[DFT-r2SCAN] La₂YAl₃O₉ (P4/mmm): formation energy = -3.6 eV per atom
[PBE+D3(BJ)] VPt₂Se₄Te₂ (P3̄m1), (0001) in-plane biaxial strain of +2%, no out-of-plane cell relaxation: mean distance to the nearest neighbour = 2.603 Å, shortest distance from Te to its first shell of neighbours = 2.635 Å, longest distance from Te to its first shell of neighbours = 2.635 Å